First-principles data

According to PBEsol, neutral interstitial H (H_i) in SrCa3Au4 (space group P4/mmm) (32-atom cell) has an electronic density of states near the Fermi level (within about 0.4 eV) of 0.567 states/eV per atom.
According to r2SCAN, Ta2W9Mo (space group P-3m1) has a formation energy from the elements of -0.1 eV atom⁻¹.
At the r2SCAN level, the (001) surface of Na3NbSe4 (space group I-43m) (7.4 Å film) shows a calculated smallest valence-to-conduction band gap at the same k-point of 1.929 eV.
At the HSE06 level, the (001) surface of TaPt2 (space group I4/mmm) (8.4 Å film) shows an electronic density of states near the Fermi level (within about 0.2 eV) of 0.661 states/eV per atom.
At the AM05 level, a neutral missing vanadium atom (Va_V) (site 1 of 4) in V6WGe (space group Amm2) (32-atom cell) shows an electronic density of states near the Fermi level (within about 0.4 eV) of 1.021 states/eV per atom.
According to PBEsol, the (010) face of ScNiP (space group Pnma) (7.4 Å film) has a work function φ of 3.9 eV.
According to LDA, the (110) surface of Co2Pt2NiAl (space group P4mm) (3.8 Å film) has a work function φ of 5.0 eV.
According to r2SCAN, neutral W on the Mo site (WMo) in TaNbWMo (space group F-43m) (32-atom cell, from the pure elements) has a formation enthalpy of 0.2 eV.
According to PBEsol, a (101)-oriented slab of Ru2PtAl3 (about 11 Å thick ({310} on the underlying cubic axes), with Si for the outermost Al) has a work function φ of 4.4 eV.
At the GAM level, the (110) face of TiNbRu2 (space group P4/mmm) (6.5 Å film) (remark: doubtful: it includes the strain energy of another functional's geometry) shows a surface energy σ of 2.7 J/m^2.
According to HSE06, the (100) face of CsRbPdS2 (space group Imm2) (11.0 Å film) has an ionization potential of 2.6 eV.
According to PET-MAD-S 1.6 (machine-learned potential), BeAg2SnS4 (space group I-4) has a formation energy from the elements of -0.6 eV atom⁻¹.
At the MS-PBEl level, K3N (space group P63/mcm) shows an electronic density of states near the Fermi level (within about 0.4 eV) of 0.791 states/eV per atom.
At the r2SCAN level, a S dopant on a Te site (STe) (site 2 of 2) in La8Bi3Te4Se (space group R-3m) (1 in 8) shows a unit-cell parameter a of 9.177 angstrom, a lattice parameter c of 22.37 angstrom, a doped-site bond distance d_avg, averaged over the 6 nearest neighbours of 3.053 angstrom and an atomic volume change ΔΩ/Ω0 of -1.720 %.
At the LDA level, Cd2BiSbO6 (space group R3) shows a volume per atom of 14 Å^3/atom.
According to HSEsol, a neutral missing Si atom (VSi) (site 8 of 11) in SnSi11 (space group Pm) (24-atom cell) has a calculated E_LUMO − E_HOMO of 0.000 eV.